{"formula": "perovskite-phase SrTiO3 with 1 yttrium and 1 niobium co-substituted for titanium in every 8 formula units", "case": "zero-stress geometry in P1, lowest-energy atomic arrangement found, axes chosen so that apc ≤ bpc ≤ cpc", "xc": "DFT-PBEsol", "remark": "the same calculation in r2SCAN+rVV10 missed its lab check; the cell is polar, so this may be a frozen ferroelectric's response; omits the quantum motion that keeps real SrTiO3 non-polar", "soft-mode frequency along a [cm-1]": 204, "soft-mode frequency along b [cm-1]": 220, "soft-mode frequency along c [cm-1]": 154, "soft-mode share of the ionic permittivity along a": 0.18, "soft-mode share of the ionic permittivity along b": 0.18, "soft-mode share of the ionic permittivity along c": 0.17}
{"formula": "Ruddlesden-Popper Sr3Zr2O7", "case": "(001) film at +2% biaxial strain, space group Cmc21, the ideal Ruddlesden-Popper cell's axes a ≤ b", "xc": "DFT-PBEsol", "remark": "the same calculation in r2SCAN+rVV10 missed its lab check; the cell is polar, so this may be a frozen ferroelectric's response; r2SCAN+rVV10 missed a lab check of how strain shifts anatase's soft mode", "soft-mode frequency along a [cm-1]": 105, "soft-mode frequency along b [cm-1]": 105, "soft-mode frequency along c [cm-1]": 146, "soft-mode share of the ionic permittivity along a": 0.13, "soft-mode share of the ionic permittivity along b": 0.13, "soft-mode share of the ionic permittivity along c": 0.22}